First-principles data

With r2SCAN+rVV10, we obtain for a-(SiO₂)₀.₇₅₉(ZrO₂)₀.₂₁₅(Al₂O₃)₀.₀₂₆ (remark: a learned potential made the glass) a density of 2.860 g/cm^3, a Young's modulus of elasticity of 73.943 GPa, an average cation coordination number of 4.286, an average bond distance of 1.736 Å and a formation energy of -3.097 eV atom⁻¹.
Calculations on amorphous Si84Mg16 oxide with r2SCAN+rVV10 (remark: a learned potential made the glass) yield a density of 2.316 g/cm^3, a Young's modulus of elasticity of 70.380 GPa, an average cation coordination number of 4.085, an average bond distance of 1.690 Å and a formation energy of -2.956 eV atom⁻¹.
With r2SCAN+rVV10, we obtain for a-(Ta₂O₅)₀.₄₀₆(ZrO₂)₀.₄₉₆(Bi₂O₃)₀.₀₉₈ (remark: a learned potential made the glass) a density of 7.327 g/cm^3, a Young's modulus of elasticity of 103.003 GPa, an average cation coordination number of 6.005, an average bond distance of 2.078 Å and a formation energy of -3.068 eV atom⁻¹.
Calculations on amorphous Si0.59Sr0.33Ca0.08O1.59 with r2SCAN+rVV10 (remark: a learned potential made the glass) yield a density of 3.27 g/cm^3.
Calculations on a-(Ta₂O₅)₀.₅₃₈(GeO₂)₀.₂₄₆(PbO)₀.₁₃₈(TiO₂)₀.₀₇₇ with r2SCAN+rVV10 (remark: a learned potential made the glass) yield a density of 7.024 g/cm^3, a Young's modulus of elasticity of 86.614 GPa, an average cation coordination number of 5.505, an average bond distance of 2.009 Å and a formation energy of -2.765 eV atom⁻¹.
Calculations on a-Si₀.₈₉Al₀.₁₁O₀.₅₁₄N₀.₉₅₄ with r2SCAN+rVV10 (remark: a learned potential made the glass) yield a density of 2.93 g/cm^3.
Calculations on a-Ge₃₄Sb₃₄Te₃₂ (at.%) with r2SCAN+rVV10 (remark: a learned potential made the glass) yield a density of 5.77 g/cm^3.
With r2SCAN+rVV10, we obtain for a-(Al₂O₃)₀.₃₈₉(HfO₂)₀.₄₇₂(TiO₂)₀.₁₃₉ (remark: a learned potential made the glass) a density of 5.86 g/cm^3.